{"formula": "tetragonal SnHgS2", "sg": "P-4m2", "xc": "DFT (PBEsol)", "mass density [g/cm3]": 5.467, "average nearest-neighbor distance ⟨d_NN⟩ [angstrom]": 2.617, "lattice constant a [angstrom]": 4.305, "c-axis length [angstrom]": 6.283, "Sn-site bond length averaged over the 4 nearest neighbours [angstrom]": 2.771}